When Mg2Hg4S2TeSe3 in Cm, #8 is calculated with HSE06 (remark: doubtful: it includes the strain energy of another functional's geometry), the energy of mixing from MgHg2STe2 and MgHg2SSe2 in the P3m1 structure is -2.724 meV/atom.